First-principles data

OH-terminated amorphous SiO2 (4.1 OH nm⁻²), reaction O-H* + Ru(dmbd)(CO)3 → O-Ru(CO)3(dmbd·H)* (Ru(dmbd)(CO)3 = tricarbonyl(2,3-dimethylbutadiene)ruthenium) at a full inhibitor layer of butylphosphonic acid (bound by BuPO3H2 + OH* → PC4H10O3* + H2O; 3.4 per nm²), less one molecule per cell,, surface cell area 1.45 nm² by HSE06-D3(BJ)//r2SCAN+rVV10 (remark: not checked against measurements; an unconfirmed saddle; one patch of a glass that a learned potential made; the slab has a lower form) → transition-state energy (relative to the separated reactants) 1.22 eV, activation barrier (from the adsorbed state) 2.06 eV